Simulation summary

A surface W atom (bonded to H and 10 W, and to 2 B of the adsorbate; 0.1 Å above the adsorbate-free surface's top heavy atom) beside reacted B2H6 (split into BH3 (on W), BH2 (on W) and H (on W)) on adsorbate-free W (110) facet (surface coverage 0.88 nm⁻²) was studied in r2SCAN+rVV10 (remark: other products may be lower), where its r(W-H) equals 1.88 Å, its shortest W–W bond equals 2.70 Å, its largest bonded W–W distance equals 3.23 Å, its minimum W–B bond distance to the adsorbed species equals 2.20 Å and its longest W–B bond length to the adsorbate equals 2.63 Å.